{"formula": "amorphous indium-gallium oxide (1:1 In:Ga)", "case": "O atom (neighbours Ga at 1.93 Å (which has 5 O), In at 2.05 Å (5 O), In at 2.17 Å (6 O)), defect-free, quenched sample 7, 1 eV broadening, energy scale calibrated to ZnO's measured peak", "xc": "LAK with a full core hole on r2SCAN geometries", "remark": "not checked against measurements; a learned potential made the glass", "O K-edge absorption intensity at the top of peak 1 of 3 (as a cross section) [Mb]": 0.82, "O K-edge absorption cross section at the 2nd of 3 peaks [Mb]": 0.84, "oxygen K-edge X-ray absorption cross section at peak 3 of 3 [Mb]": 0.32}